DFT results

clean cobalt (0001) surface, ordered monolayer of the alcohol C12H26O (R-OH → RO* + ½ H2, R = dodecyl), grafting density 5.44 molecules/nm², 2 per simulation cell; rev-vdW-DF2 (remark: this kind of calculation missed its lab check); monolayer thickness (from the uncoated surface's top atom to the molecules', not counting H): 15.6 Å
Ga substituting for As near the interface of HfO2 on GaAs(110), interface 1, upper (110) surface of GaAs adjoining HfO2: site 5.2 Å within GaAs, bonded to 4 Ga; HISS (remark: one site in one model; one charge is only metastable; its depth differs with its charge; the same calculation in HSE06 missed its lab check); transition level above valence band of GaAs (+2/+1): -0.01 eV
Mg on the Mo site at the coincidence interface between tetragonal MoSi2(110) and Ti-terminated TiN(111), solute at an Mo site, 3.5 Å from the interface plane, 0.71 nm² of interface per solute atom, matching 4:9 surface unit cells, rotated 0.1°, TiN at 0.9% and 0.6% strain; DFT (r2SCAN) (remark: not checked against measurements; an idealized interface, with no sites tried inside the TiN); segregation energy from a substitutional site in bulk MoSi2 (negative if bound): 0.08 eV
diamond (carbon), Sn–vacancy pair, charge -1, spin 1/2, about C2h symmetry, nucleus: C with 4 C at 1.52 to 1.55 Å, 2.41 Å from the atom with the most spin, mean of 4 alike; hybrid DFT (HSE06); isotropic ¹³C hyperfine coupling a: 6.97 MHz; axial ¹³C hyperfine coupling b (A∥ = a + 2b): 1.63 MHz; net spin on the atom (in its Voronoi cell): 0.011 electrons; net s spin on the atom (in its PAW sphere): 0.001 electrons; net p spin on the atom (in its PAW sphere): 0.007 electrons